{"compound": "a free-standing (-111) film of 5 cation layers cut from monoclinic (P21/c) Hf0.5Zr0.5O2", "system": "Hf and Zr in alternate planes, at -1.5% biaxial strain, bare", "method": "r²SCAN+rVV10", "remark": "not checked against measurements; the k-mesh can miss a band edge", "depth of the bulk conduction band minimum below the higher of the two surface vacuum levels [eV]": 3.05, "χ (bulk CBM, lower-E_vac side) [eV]": 3.02}
{"compound": "a free-standing (100) film of 6 cation layers cut from antipolar orthorhombic (Pbca) HfO2", "system": "indexed on a 10.0 × 5.2 × 5.0 Å cell, with 2 HCl taken up on each face per 26 Å² cell", "method": "HSE06 on r²SCAN+rVV10 geometries", "remark": "not checked against measurements; sensitive to the arrangement of H; the k-mesh can miss a band edge", "electron affinity from the bulk CBM, averaged over both surfaces [eV]": 3.58}
{"compound": "vacuum-separated ZrO2 (011) slab containing 5 cation planes and constructed from the non-centrosymmetric orthorhombic structure (space group Pca2_1)", "system": "polar c axis, bare surfaces", "method": "HSE06 on r²SCAN+rVV10 geometries", "remark": "not checked against measurements; it may have no barrier to the lower form; only metastable; the k-mesh can miss a band edge", "E_vac − E_CBM(bulk) at the positive polar face [eV]": 0.68, "electron affinity from the bulk CBM at the negative polar surface [eV]": 2.11}
{"compound": "6-cation-layer brookite TiO2(001) slab in vacuum", "system": "planes indexed using lattice constants 9.2, 5.4, 5.1 Å, after adsorption of 3 H2O on each face of the 50 Å² cell", "method": "one-shot HSE06 on r²SCAN+rVV10 orbitals and geometries", "remark": "not checked against measurements; sensitive to the arrangement of H; one-shot gaps come out too wide in this compound; the k-mesh can miss a band edge", "EA (average of both surfaces) [eV]": 3.34, "calculated Eg (counting any surface states) [eV]": 4.33}